Computed values

[PBEsol + harmonic transition-state theory on rescaled r2SCAN geometries and vibrations] TiSi₂ [Cmcm], Heᵢ migration, in the direction of most rapid transport, [001] (remark: not checked against measurements; the barrier within one plane is at rougher settings; most of the impurity would be trapped at vacancies, so a measured diffusivity would be lower; reaching this path from the most stable site may cost more): common logarithm of the diffusion constant in m² s⁻¹ at 100 °C = -17.8, common logarithm of the diffusion constant in m² s⁻¹ at 400 °C = -12.6, common logarithm of the diffusion constant in m² s⁻¹ at 800 °C = -10.2, diffusion E_a (local Arrhenius slope, 400 °C) = 0.87 eV, base-10 logarithm of the Arrhenius prefactor for diffusion in m²/s at 400 °C = -6.1
[RPBE + harmonic transition-state theory on rescaled r2SCAN geometries and vibrations] MoN [Pnma], F migration by the interstitial mechanism, in the fastest direction, along [010] (remark: not checked against measurements; the small cell strains the saddle, raising its energy; most of the impurity would be trapped at vacancies, so a measured diffusivity would be lower): common logarithm of the diffusion constant in m² s⁻¹ at 100 °C = -29.0, common logarithm of the diffusion constant in m² s⁻¹ at 400 °C = -19.0, common logarithm of the diffusion constant in m² s⁻¹ at 800 °C = -14.3, diffusion E_a (local Arrhenius slope, 400 °C) = 1.67 eV, base-10 logarithm of the Arrhenius prefactor for diffusion in m²/s at 400 °C = -6.5
[r2SCAN + harmonic transition-state theory] V₂N [P-31m], Fᵢ migration, highest-D direction, (001) in-plane (remark: not checked against measurements; reaching this path from the most stable site may cost more): common logarithm of the diffusion constant in m² s⁻¹ at 100 °C = -16.4, common logarithm of the diffusion constant in m² s⁻¹ at 400 °C = -12.1, common logarithm of the diffusion constant in m² s⁻¹ at 800 °C = -10.1, diffusion E_a (local Arrhenius slope, 400 °C) = 0.73 eV, base-10 logarithm of the Arrhenius prefactor for diffusion in m²/s at 400 °C = -6.6
[r2SCAN + harmonic transition-state theory] NbB2 [P6/mmm], F migration by the interstitial mechanism, in the fastest direction, within the (001) plane (remark: not checked against measurements; the real crystal is probably full of vacancies, unlike this ideal one; most of the impurity would be trapped at vacancies, so a measured diffusivity would be lower): common logarithm of the diffusion constant in m² s⁻¹ at 100 °C = -12.5, common logarithm of the diffusion constant in m² s⁻¹ at 400 °C = -10.0, common logarithm of the diffusion constant in m² s⁻¹ at 800 °C = -8.9, diffusion E_a (local Arrhenius slope, 400 °C) = 0.42 eV, base-10 logarithm of the Arrhenius prefactor for diffusion in m²/s at 400 °C = -6.9
[PBEsol + harmonic transition-state theory on rescaled r2SCAN geometries and vibrations] ScAl [Pm-3m], Heᵢ migration (remark: not checked against measurements; most of the impurity would be trapped at vacancies, so a measured diffusivity would be lower): common logarithm of the diffusion constant in m² s⁻¹ at 100 °C = -11.3, common logarithm of the diffusion constant in m² s⁻¹ at 400 °C = -9.0, common logarithm of the diffusion constant in m² s⁻¹ at 800 °C = -7.9, diffusion E_a (local Arrhenius slope, 400 °C) = 0.38 eV, base-10 logarithm of the Arrhenius prefactor for diffusion in m²/s at 400 °C = -6.1
[RPBE + harmonic transition-state theory on rescaled r2SCAN geometries and vibrations] Ta [P4₂/mnm], Bᵢ migration, [001] direction, where diffusivity is lowest (remark: the same calculation in r2SCAN missed its lab check on diffusivities): common logarithm of the diffusion constant in m² s⁻¹ at 100 °C = -19.7, common logarithm of the diffusion constant in m² s⁻¹ at 400 °C = -13.7, common logarithm of the diffusion constant in m² s⁻¹ at 800 °C = -10.9, diffusion E_a (local Arrhenius slope, 400 °C) = 1.00 eV, base-10 logarithm of the Arrhenius prefactor for diffusion in m²/s at 400 °C = -6.2
[PBEsol + harmonic transition-state theory on rescaled r2SCAN geometries and vibrations] HfN [Fm-3m], Iᵢ migration, in its equilibrium configuration I kicks out a host N atom and occupies its site (remark: not checked against measurements; the lowest interstitial has a host atom off its site, which may take a high barrier to reach; the small cell strains the interstitial, raising its energy; the small cell strains the saddle, raising its energy; a lower path may have been missed; most of the impurity would be trapped at vacancies, so a measured diffusivity would be lower; reaching this path from the most stable site may cost more): common logarithm of the diffusion constant in m² s⁻¹ at 100 °C = -54.3, common logarithm of the diffusion constant in m² s⁻¹ at 400 °C = -33.2, common logarithm of the diffusion constant in m² s⁻¹ at 800 °C = -23.4, diffusion E_a (local Arrhenius slope, 400 °C) = 3.51 eV, base-10 logarithm of the Arrhenius prefactor for diffusion in m²/s at 400 °C = -7.0
[r2SCAN+rVV10 + harmonic transition-state theory on rescaled r2SCAN geometries and vibrations] Ni₃Si [Pm-3m], Arᵢ migration, in its equilibrium configuration Ar kicks out a host Si atom and occupies its site (remark: not checked against measurements; the lowest interstitial has a host atom off its site, which may take a high barrier to reach; in the undisturbed crystal it would dissolve less, bind to vacancies more strongly and perhaps move faster; the small cell strains the interstitial, raising its energy; the small cell strains the saddle, raising its energy; most of the impurity would be trapped at vacancies, so a measured diffusivity would be lower; reaching this path from the most stable site may cost more): common logarithm of the diffusion constant in m² s⁻¹ at 100 °C = -17.5, common logarithm of the diffusion constant in m² s⁻¹ at 400 °C = -13.4, common logarithm of the diffusion constant in m² s⁻¹ at 800 °C = -11.4, diffusion E_a (local Arrhenius slope, 400 °C) = 0.69 eV, base-10 logarithm of the Arrhenius prefactor for diffusion in m²/s at 400 °C = -8.2
[r2SCAN + harmonic transition-state theory] Hf [P6₃/mmc], Cᵢ migration, direction of lowest diffusivity, approximately isotropic (remark: this method missed its lab check on diffusivities): common logarithm of the diffusion constant in m² s⁻¹ at 100 °C = -44.9, common logarithm of the diffusion constant in m² s⁻¹ at 400 °C = -27.5, common logarithm of the diffusion constant in m² s⁻¹ at 800 °C = -19.4, diffusion E_a (local Arrhenius slope, 400 °C) = 2.89 eV, base-10 logarithm of the Arrhenius prefactor for diffusion in m²/s at 400 °C = -5.8
[RPBE + harmonic transition-state theory on rescaled r2SCAN geometries and vibrations] NiSi₂ [Fm-3m], Cᵢ migration (remark: not checked against measurements; most of the impurity would be trapped at vacancies, so a measured diffusivity would be lower): common logarithm of the diffusion constant in m² s⁻¹ at 100 °C = -12.4, common logarithm of the diffusion constant in m² s⁻¹ at 400 °C = -9.9, common logarithm of the diffusion constant in m² s⁻¹ at 800 °C = -8.7, diffusion E_a (local Arrhenius slope, 400 °C) = 0.42 eV, base-10 logarithm of the Arrhenius prefactor for diffusion in m²/s at 400 °C = -6.7
[PBEsol + harmonic transition-state theory on rescaled r2SCAN geometries and vibrations] excess helium atom in a-WN, averaged over cells, tunneling neglected (remark: not checked against measurements; for H in metallic glasses such barriers are mostly above the measured ones; a learned potential made the glass; may be off by several orders of magnitude): log10 diff. coeff. (m²/s) at 25 °C = -57.4, log10 diff. coeff. (m²/s) at 100 °C = -47.1, log10 diff. coeff. (m²/s) at 400 °C = -29.0
[r2SCAN+rVV10 + harmonic transition-state theory on rescaled r2SCAN geometries and vibrations] Ni₂Al₃ [P-3m1], Arᵢ migration, [001] direction, where diffusivity is lowest (remark: not checked against measurements; one saddle of the network is mostly a move of host atoms, with an assumed prefactor; most of the impurity would be trapped at vacancies, so a measured diffusivity would be lower; reaching this path from the most stable site may cost more): common logarithm of the diffusion constant in m² s⁻¹ at 100 °C = -49.3, common logarithm of the diffusion constant in m² s⁻¹ at 400 °C = -29.7, common logarithm of the diffusion constant in m² s⁻¹ at 800 °C = -20.7, diffusion E_a (local Arrhenius slope, 400 °C) = 3.25 eV, base-10 logarithm of the Arrhenius prefactor for diffusion in m²/s at 400 °C = -5.4
[PBEsol + harmonic transition-state theory on rescaled r2SCAN geometries and vibrations] excess sulfur atom in a-TaN, averaged over cells, tunneling neglected (remark: not checked against measurements; the glass itself settled at a site, which makes this unsure; the glass itself settled at a saddle, which makes this unsure; a most stable site has a host atom moved to another place, and a lower one may have been missed; one hop may have a higher saddle; leaves out a cell with no converged saddle; for H in metallic glasses such barriers are mostly above the measured ones; a learned potential made the glass; may be off by several orders of magnitude): log10 diff. coeff. (m²/s) at 25 °C = -82.7, log10 diff. coeff. (m²/s) at 100 °C = -67.5, log10 diff. coeff. (m²/s) at 400 °C = -40.5
[r2SCAN + harmonic transition-state theory] PtAl₂ [Fm-3m], Pᵢ migration, in its equilibrium configuration P kicks out a host Pt atom and occupies its site (remark: not checked against measurements; the lowest interstitial has a host atom off its site, which may take a high barrier to reach; in the undisturbed crystal it would dissolve less, bind to vacancies much more strongly and perhaps move faster; reaching this path from the most stable site may cost more): common logarithm of the diffusion constant in m² s⁻¹ at 100 °C = -36.9, common logarithm of the diffusion constant in m² s⁻¹ at 400 °C = -23.3, common logarithm of the diffusion constant in m² s⁻¹ at 800 °C = -17.1, diffusion E_a (local Arrhenius slope, 400 °C) = 2.24 eV, base-10 logarithm of the Arrhenius prefactor for diffusion in m²/s at 400 °C = -6.5
[RPBE + harmonic transition-state theory on rescaled r2SCAN geometries and vibrations] excess boron atom in a-Ti₄₂Si₈N₅₀, averaged over cells, tunneling neglected (remark: not checked against measurements; a most stable site has a host atom moved to another place, and a lower one may have been missed; mostly host atoms move at a saddle, so the prefactor is poor; the glass itself settled at a site, which makes this unsure; a cell of the glass isn't fully settled; the settled glass's own saddles weren't calculated, which makes the barrier unsure; an unconverged hop may be higher; for H in metallic glasses such barriers are mostly above the measured ones; a learned potential made the glass; may be off by several orders of magnitude): log10 diff. coeff. (m²/s) at 25 °C = -55.2, log10 diff. coeff. (m²/s) at 100 °C = -45.4, log10 diff. coeff. (m²/s) at 400 °C = -28.1
[PBEsol + harmonic transition-state theory on rescaled r2SCAN geometries and vibrations] Ti2AlC [P63/mmc], He migration by the interstitial mechanism, in the fastest direction, within the (001) plane (remark: not checked against measurements): common logarithm of the diffusion constant in m² s⁻¹ at 100 °C = -11.1, common logarithm of the diffusion constant in m² s⁻¹ at 400 °C = -9.1, common logarithm of the diffusion constant in m² s⁻¹ at 800 °C = -8.2, diffusion E_a (local Arrhenius slope, 400 °C) = 0.33 eV, base-10 logarithm of the Arrhenius prefactor for diffusion in m²/s at 400 °C = -6.6
[r2SCAN + harmonic transition-state theory] Ti5Si3 [P63/mcm], N migration by the interstitial mechanism, in the slowest direction, within the (001) plane (remark: not checked against measurements): common logarithm of the diffusion constant in m² s⁻¹ at 100 °C = -65.9, common logarithm of the diffusion constant in m² s⁻¹ at 400 °C = -38.9, common logarithm of the diffusion constant in m² s⁻¹ at 800 °C = -26.4, diffusion E_a (local Arrhenius slope, 400 °C) = 4.48 eV, base-10 logarithm of the Arrhenius prefactor for diffusion in m²/s at 400 °C = -5.4
[r2SCAN+rVV10 + harmonic transition-state theory on rescaled r2SCAN geometries and vibrations] Os [P63/mmc], C migration by the interstitial mechanism, in the slowest direction, within the (001) plane (remark: the same calculation in r2SCAN missed its lab check on diffusivities): common logarithm of the diffusion constant in m² s⁻¹ at 100 °C = -28.9, common logarithm of the diffusion constant in m² s⁻¹ at 400 °C = -18.7, common logarithm of the diffusion constant in m² s⁻¹ at 800 °C = -14.0, diffusion E_a (local Arrhenius slope, 400 °C) = 1.69 eV, base-10 logarithm of the Arrhenius prefactor for diffusion in m²/s at 400 °C = -6.1
[r2SCAN+rVV10 + harmonic transition-state theory on rescaled r2SCAN geometries and vibrations] MoSi₂ [I4/mmm], Hᵢ migration, tunneling neglected, along the fastest diffusion direction, which lies in the (001) plane (remark: not checked against measurements): common logarithm of the diffusion constant in m² s⁻¹ at 100 °C = -11.4, common logarithm of the diffusion constant in m² s⁻¹ at 400 °C = -9.0, common logarithm of the diffusion constant in m² s⁻¹ at 800 °C = -7.9, diffusion E_a (local Arrhenius slope, 400 °C) = 0.39 eV, base-10 logarithm of the Arrhenius prefactor for diffusion in m²/s at 400 °C = -6.0
[r2SCAN+rVV10 + harmonic transition-state theory on rescaled r2SCAN geometries and vibrations] Ni₃Al [Pm-3m], Brᵢ migration, along the migration path, Br displaces a host Ni atom and occupies its site (remark: not checked against measurements; run without spin, though r2SCAN would give the crystal moments; the small cell strains the interstitial, raising its energy; the small cell strains the saddle, raising its energy; most of the impurity would be trapped at vacancies, so a measured diffusivity would be lower): common logarithm of the diffusion constant in m² s⁻¹ at 100 °C = -17.2, common logarithm of the diffusion constant in m² s⁻¹ at 400 °C = -12.5, common logarithm of the diffusion constant in m² s⁻¹ at 800 °C = -10.3, diffusion E_a (local Arrhenius slope, 400 °C) = 0.78 eV, base-10 logarithm of the Arrhenius prefactor for diffusion in m²/s at 400 °C = -6.6
[r2SCAN + harmonic transition-state theory] CoSi [P2₁3], Heᵢ migration (remark: not checked against measurements; most of the impurity would be trapped at vacancies, so a measured diffusivity would be lower): common logarithm of the diffusion constant in m² s⁻¹ at 100 °C = -10.7, common logarithm of the diffusion constant in m² s⁻¹ at 400 °C = -9.1, common logarithm of the diffusion constant in m² s⁻¹ at 800 °C = -8.4, diffusion E_a (local Arrhenius slope, 400 °C) = 0.26 eV, base-10 logarithm of the Arrhenius prefactor for diffusion in m²/s at 400 °C = -7.2
[PBEsol + harmonic transition-state theory on rescaled r2SCAN geometries and vibrations] excess oxygen atom in a-Cu₅₀Zr₅₀, averaged over cells, tunneling neglected (remark: not checked against measurements; a site's energy may be too low, if the glass itself settled; a most stable site has a host atom moved to another place, and a lower one may have been missed; for H in metallic glasses such barriers are mostly above the measured ones; a learned potential made the glass; may be off by several orders of magnitude): log10 diff. coeff. (m²/s) at 25 °C = -39.0, log10 diff. coeff. (m²/s) at 100 °C = -32.5, log10 diff. coeff. (m²/s) at 400 °C = -21.0
[RPBE + harmonic transition-state theory on rescaled r2SCAN geometries and vibrations] excess sulfur atom in a-Ti₃₇Al₂₇C₃₆, averaged over cells, tunneling neglected (remark: not checked against measurements; a site's energy may be too low, if the glass itself settled; a cell of the glass isn't fully settled; the settled glass's own saddles weren't calculated, which makes the barrier unsure; a most stable site has a host atom moved to another place, and a lower one may have been missed; mostly host atoms move at a saddle, so the prefactor is poor; the glass itself settled at a site, which makes this unsure; for H in metallic glasses such barriers are mostly above the measured ones; a learned potential made the glass; may be off by several orders of magnitude): log10 diff. coeff. (m²/s) at 25 °C = -40.8, log10 diff. coeff. (m²/s) at 100 °C = -33.9, log10 diff. coeff. (m²/s) at 400 °C = -21.8
[PBEsol + harmonic transition-state theory on rescaled r2SCAN geometries and vibrations] Mo₂C [Pbcn], Oᵢ migration, in the direction of most rapid transport, [001] (remark: not checked against measurements; the lowest interstitial has a host atom off its site, which may take a high barrier to reach; in the undisturbed crystal it would dissolve less, bind to vacancies more strongly and perhaps move faster; most of the impurity would be trapped at vacancies, so a measured diffusivity would be lower; reaching this path from the most stable site may cost more): common logarithm of the diffusion constant in m² s⁻¹ at 100 °C = -18.1, common logarithm of the diffusion constant in m² s⁻¹ at 400 °C = -13.0, common logarithm of the diffusion constant in m² s⁻¹ at 800 °C = -10.8, diffusion E_a (local Arrhenius slope, 400 °C) = 0.83 eV, base-10 logarithm of the Arrhenius prefactor for diffusion in m²/s at 400 °C = -6.9
[RPBE + harmonic transition-state theory on rescaled r2SCAN geometries and vibrations] an extra S atom in amorphous W2N, mean over cells, no tunneling (remark: not checked against measurements; a site's energy may be too low, if the glass itself settled; the glass itself settled at a saddle, which makes this unsure; a cell of the glass isn't fully settled; the settled glass's own saddles weren't calculated, which makes the barrier unsure; a most stable site has a host atom moved to another place, and a lower one may have been missed; mostly host atoms move at a saddle, so the prefactor is poor; an unconverged hop may be higher; leaves out a cell with no converged saddle; for H in metallic glasses such barriers are mostly above the measured ones; a learned potential made the glass; may be off by several orders of magnitude): log10 diff. coeff. (m²/s) at 25 °C = -66.0, log10 diff. coeff. (m²/s) at 100 °C = -54.0, log10 diff. coeff. (m²/s) at 400 °C = -32.9
[r2SCAN+rVV10 + harmonic transition-state theory on rescaled r2SCAN geometries and vibrations] Pd₂Si [P-62m], Clᵢ migration, fastest direction, approximately isotropic, Cl kicking Pd out of its site (remark: not checked against measurements; the whole cell distorts at a saddle, so it may depend much on the cell's size; the small cell strains the saddle, raising its energy; the barrier within one plane is at rougher settings; one hop wasn't confirmed by a DFT saddle, so a barrier may be higher; a lower path may have been missed): common logarithm of the diffusion constant in m² s⁻¹ at 100 °C = -37.0, common logarithm of the diffusion constant in m² s⁻¹ at 400 °C = -23.2, common logarithm of the diffusion constant in m² s⁻¹ at 800 °C = -16.7, diffusion E_a (local Arrhenius slope, 400 °C) = 2.32 eV, base-10 logarithm of the Arrhenius prefactor for diffusion in m²/s at 400 °C = -5.8
[PBEsol + harmonic transition-state theory on rescaled r2SCAN geometries and vibrations] Ti₂AlN [P6₃/mmc], Clᵢ migration, [001] direction, where diffusivity is lowest (remark: not checked against measurements; one saddle of the network is mostly a move of host atoms, with an assumed prefactor; most of the impurity would be trapped at vacancies, so a measured diffusivity would be lower): common logarithm of the diffusion constant in m² s⁻¹ at 100 °C = -73.6, common logarithm of the diffusion constant in m² s⁻¹ at 400 °C = -42.9, common logarithm of the diffusion constant in m² s⁻¹ at 800 °C = -28.7, diffusion E_a (local Arrhenius slope, 400 °C) = 5.09 eV, base-10 logarithm of the Arrhenius prefactor for diffusion in m²/s at 400 °C = -4.7
[r2SCAN+rVV10 + harmonic transition-state theory on rescaled r2SCAN geometries and vibrations] NbC [Fm-3m], Bᵢ migration (remark: not checked against measurements; most of the impurity would be trapped at vacancies, so a measured diffusivity would be lower): common logarithm of the diffusion constant in m² s⁻¹ at 100 °C = -24.0, common logarithm of the diffusion constant in m² s⁻¹ at 400 °C = -16.4, common logarithm of the diffusion constant in m² s⁻¹ at 800 °C = -12.8, diffusion E_a (local Arrhenius slope, 400 °C) = 1.27 eV, base-10 logarithm of the Arrhenius prefactor for diffusion in m²/s at 400 °C = -6.9
[RPBE + harmonic transition-state theory on rescaled r2SCAN geometries and vibrations] NbN [P-6m2], Clᵢ migration, kick-out configuration with Cl in place of N at the energy minimum, transport along the fastest axis [001] (remark: not checked against measurements; the small cell strains the interstitial, raising its energy; the small cell strains the saddle, raising its energy; a lower path may have been missed; most of the impurity would be trapped at vacancies, so a measured diffusivity would be lower; reaching this path from the most stable site may cost more): common logarithm of the diffusion constant in m² s⁻¹ at 100 °C = -51.3, common logarithm of the diffusion constant in m² s⁻¹ at 400 °C = -31.4, common logarithm of the diffusion constant in m² s⁻¹ at 800 °C = -22.2, diffusion E_a (local Arrhenius slope, 400 °C) = 3.30 eV, base-10 logarithm of the Arrhenius prefactor for diffusion in m²/s at 400 °C = -6.7
[RPBE + harmonic transition-state theory on rescaled r2SCAN geometries and vibrations] Ta₄N₅ [I4/m], Hᵢ migration, over-barrier hopping only, along the fastest axis, only slightly anisotropic (remark: not checked against measurements): common logarithm of the diffusion constant in m² s⁻¹ at 100 °C = -30.5, common logarithm of the diffusion constant in m² s⁻¹ at 400 °C = -19.4, common logarithm of the diffusion constant in m² s⁻¹ at 800 °C = -14.2, diffusion E_a (local Arrhenius slope, 400 °C) = 1.85 eV, base-10 logarithm of the Arrhenius prefactor for diffusion in m²/s at 400 °C = -5.5
[PBEsol + harmonic transition-state theory on rescaled r2SCAN geometries and vibrations] TiB₂ [P6/mmm], Cᵢ migration, [001] direction, where diffusivity is lowest (remark: not checked against measurements; one hop wasn't confirmed by a DFT saddle, so a barrier may be higher; most of the impurity would be trapped at vacancies, so a measured diffusivity would be lower; reaching this path from the most stable site may cost more): common logarithm of the diffusion constant in m² s⁻¹ at 100 °C = -17.5, common logarithm of the diffusion constant in m² s⁻¹ at 400 °C = -12.4, common logarithm of the diffusion constant in m² s⁻¹ at 800 °C = -10.1, diffusion E_a (local Arrhenius slope, 400 °C) = 0.85 eV, base-10 logarithm of the Arrhenius prefactor for diffusion in m²/s at 400 °C = -6.0
[r2SCAN + harmonic transition-state theory] excess carbon atom in a-Ti₃₅Si₂₂N₄₃, averaged over cells, tunneling neglected (remark: not checked against measurements; a most stable site has a host atom moved to another place, and a lower one may have been missed; a site's energy may be too low, if the glass itself settled; a cell of the glass isn't fully settled; the settled glass's own saddles weren't calculated, which makes the barrier unsure; for H in metallic glasses such barriers are mostly above the measured ones; a learned potential made the glass; may be off by several orders of magnitude): log10 diff. coeff. (m²/s) at 25 °C = -52.2, log10 diff. coeff. (m²/s) at 100 °C = -43.0, log10 diff. coeff. (m²/s) at 400 °C = -26.7